amorphous GaZnO_x (Ga/Zn = 1/1), Ga atom (bonded to 5 O; 2.44 Å from the defect) at interstitial H (charge -1; as H on metal; nearest metals Zn at 1.6 Å, Ga at 2.2 Å, Ga at 2.4 Å, Ga at 2.9 Å and Ga at 3.0 Å) | HSE06 on r²SCAN geometries (remark: such values missed their lab check; a learned potential made the glass; usually not the lowest form at this charge) | ⁷¹Ga quadrupole coupling C_Q (eQV_zz/h): 22.1 MHz
amorphous InGaZnO_x (In/Ga/Zn molar ratio 1/4/1), Ga atom (bonded to 4 O; 3.19 Å from the defect) at interstitial H (charge -1; as a hydroxyl; nearest metals Ga at 2.4 Å, Ga at 2.5 Å, In at 2.6 Å, Ga at 2.7 Å and In at 2.9 Å) | r²SCAN (remark: such values missed their lab check; a learned potential made the glass; metals trap two of the electrons, and in HSE06 such forms are almost never as stable as charge +1; includes a lasting rearrangement of the glass) | ⁷¹Ga quadrupole coupling C_Q (eQV_zz/h): 10.1 MHz | η (EFG): 0.68
amorphous InGaZnO_x (In/Ga/Zn molar ratio 3/1/2), Ga atom (bonded to 4 O; 3.75 Å from the defect) at interstitial H (charge -1; as H on metal; nearest metals In at 1.7 Å, In at 3.1 Å, In at 3.3 Å, Ga at 3.6 Å and Zn at 3.7 Å) | HSE06 on r²SCAN geometries (remark: such values missed their lab check; a learned potential made the glass; usually not the lowest form at this charge) | ⁷¹Ga quadrupole coupling C_Q (eQV_zz/h): 10.5 MHz
a-InGaZnO4 (cooling rate 270 K/ps), Ga atom (bonded to 4 O; 3.80 Å from the defect) at an O vacancy holding two H (charge +2; as one H on metal and a hydroxyl; the missing O was bonded to 2 In and 2 Ga; nearest metals Ga at 1.8 Å, In at 2.0 Å, Ga at 2.4 Å, In at 2.6 Å and In at 3.7 Å) | HSE06 on r²SCAN geometries (remark: such values missed their lab check; a learned potential made the glass) | ⁷¹Ga quadrupole coupling C_Q (eQV_zz/h): -15.5 MHz
amorphous InGaO_x (In/Ga = 1/1), Ga atom (bonded to 4 O at 1.84 to 1.89 Å) (the lower in coupling of 2 such), defect-free, quenched sample 4 | LAK on r²SCAN geometries (remark: such values missed their lab check; a learned potential made the glass) | ⁷¹Ga quadrupole coupling C_Q (eQV_zz/h): -19.3 MHz
amorphous In-Ga-Zn oxide (In:Ga:Zn = 1:2:1), Ga atom (bonded to 4 O; to 5 O without the defect; 2.69 Å from the defect) at an O vacancy (charge +2; the missing O was bonded to 3 Ga; nearest metals Ga at 2.5 Å, Ga at 2.7 Å, Ga at 3.3 Å, Zn at 3.3 Å and Zn at 3.4 Å) | HSE06 on r²SCAN geometries (remark: such values missed their lab check; a learned potential made the glass; includes a lasting rearrangement of the glass) | ⁷¹Ga quadrupole coupling C_Q (eQV_zz/h): -14.2 MHz
a-Ga2O3, Ga atom (bonded to 4 O; 3.69 Å from the defect) (the higher in coupling of 2 such) at an O vacancy holding two H (charge +2; as one H on metal and a hydroxyl; the missing O was bonded to 4 Ga; nearest metals Ga at 1.8 Å, Ga at 2.1 Å, Ga at 2.2 Å, Ga at 2.4 Å and Ga at 3.3 Å) | LAK on r²SCAN geometries (remark: such values missed their lab check; a learned potential made the glass) | ⁷¹Ga quadrupole coupling C_Q (eQV_zz/h): -12.7 MHz
amorphous InGaZnO_x (In/Ga/Zn molar ratio 1/3/2), Ga atom (with a share of the trapped electrons; neighbours O at 1.83, 1.97 and 2.02 Å; nearest metal In at 2.64 Å; 2.2 Å from the defect) at an O vacancy holding one H (charge -1; as H on metal; the missing O was bonded to 1 In and 3 Ga; nearest metals Ga at 1.8 Å, Ga at 2.2 Å, In at 2.2 Å, Ga at 2.4 Å and Ga at 3.0 Å) | HSE06 on r²SCAN geometries (remark: such values missed their lab check; a learned potential made the glass; metals trap two of the electrons, and in HSE06 such forms are almost never as stable as charge +1; includes a lasting rearrangement of the glass) | ⁷¹Ga quadrupole coupling C_Q (eQV_zz/h): -32.4 MHz | η (EFG): 0.37